Computed values

Crystal & Symmetry & System & Theory & Remark & Result \\
\hline
Mn4Ta2O9 & P-3c1 & - & r2SCAN meta-GGA & - & average volume per atom 11.6 Å³ per atom \\
In$_3$Ru(111) slab & P4$_2$/mnm & - & r2SCAN meta-GGA & may be polar & surface energy σ 1.09 J m⁻² \\
Zr3Se2S2 & C2/m & - & r2SCAN meta-GGA & - & theoretical density 5.59 g/cm^3; formation energy with respect to competing phases 36 meV per atom; D(E$_F$) 0.44 per eV per atom \\
CrO$_3$Sm & Pnma & - & Boltzmann equation in r2SCAN+U & - & relative contribution of phonon coherences to the lattice thermal conductivity at room temperature (BTE, r2SCAN+U) 3.64 %; r2SCAN+U BTE mode-averaged phonon linewidth normalized by frequency at room temperature 1.50 % \\
LaS$_3$Sc & Pnma & - & r2SCAN meta-GGA & - & maximum directional lattice thermal conductivity at room temperature from the Boltzmann transport equation with r2SCAN 2.68 W/m·K \\
BiSbTe$_3$ & P2/m & - & HSE06+D3 & - & computed smallest direct gap 0.36 eV; theoretical density 7.57 g/cm^3; formation energy with respect to competing phases -1 meV per atom \\
O$_{10}$Sn$_4$Ti & P-42$_1$m & - & HSE06 hybrid DFT & - & computed smallest direct gap 3.18 eV; computed band gap in the presence of spin-orbit coupling 3.19 eV; theoretical density 6.47 g/cm^3; formation energy with respect to competing phases 23 meV per atom \\
Mg$_2$RuSi$_2$ & C2/m & - & r2SCAN meta-GGA & - & average volume per atom 16.4 Å³ per atom \\
CrO$_4$Sb & I4$_1$md & - & Boltzmann equation in r2SCAN & - & r2SCAN BTE coherent share of κ$_{lat}$ at room temperature 1.34 %; mean phonon Γ/ω (r2SCAN, 300 K) 0.6 % \\
La6TcCo & P-31m & - & r2SCAN meta-GGA & - & superconducting gap variation over the Fermi surface (r2SCAN) 26 %; ξ$_{clean}$ 70.4 nm; London magnetic penetration depth of the defect-free crystal from r2SCAN 97 nm; r2SCAN-calculated λ × mean-squared phonon energy 70 meV²; logarithmic average phonon frequency ω$_{log}$ in r2SCAN 7.8 meV \\
C$_4$N$_3$Zr$_8$ & C2/m & - & r2SCAN+rVV10, for the best-conducting or the mean polarisation & above a zero of ε1 at 1.96 eV that is too damped to count & E$_{pl}$ of the lowest plasmon mode (best-conducting or average polarization) 16.51 eV \\
GeN$_2$Ti$_4$ & Cmcm & - & phonons alone in r2SCAN, at 300 K & - & electron mean free path λ at room temperature (r2SCAN, with any SOC correction) 4.5 nm; ρ$_{ph}$(300 K) 43.21 uOhm cm \\
HNSr$_2$ & R-3m & - & r2SCANh & - & enthalpy of formation -0.75 eV/atom \\
N$_8$Sc$_5$Ti$_3$ & R-3m & - & r2SCAN+DMFT at 600 K with no U on the anions, paramagnetic, from the conductivity under 0.5 eV & - & ħω_p (DMFT, σ(ω) integrated from 0 to 0.5 eV) 5.11 eV \\
Nd3AgSiS7 & P63 & - & an optimally tuned hybrid & 4f levels left out & computed bandgap energy 2.99 eV \\
As$_2$Zr & Pnma & - & anisotropic Eliashberg theory in r2SCAN & - & Tc within anisotropic Migdal-Eliashberg theory at the r2SCAN level 0.0 K \\
CdMgO$_2$ & R-3m & - & r2SCAN meta-GGA & - & maximum directional lattice thermal conductivity at room temperature from the Boltzmann transport equation with r2SCAN 9.05 W/m·K \\
Sb$_8$Se$_3$ & R-3m & - & r2SCAN+D4 & - & average volume per atom 29.4 Å³ per atom \\
Ca3Mg2Ni13 & R-3m & (10-11) surface & r2SCAN+rVV10 & - & surface energy σ 1.80 J m⁻² \\
Se$_4$SnZn$_2$ & I-42m & - & a fit to the RPA's screening (on r2SCAN's bands) & - & screening parameter 1.19 Å⁻¹ \\
Hg$_2$O$_4$W & C2/c & - & HSE06 hybrid DFT & - & computed bandgap energy 2.99 eV \\
In$_2$MgTe$_4$ & I-4 & - & evGW0 from r2SCAN & - & E$_g$^dir (evGW₀) 2.47 eV \\
Mg$_3$O$_{12}$Si$_4$ & Cc & - & DD-r2SCANH & - & computed bandgap energy 8.46 eV \\
PbGa4O8 & C2/m & - & HSE06 hybrid DFT & - & computed smallest direct gap 3.18 eV; theoretical density 6.58 g/cm^3; formation energy with respect to competing phases 21 meV per atom \\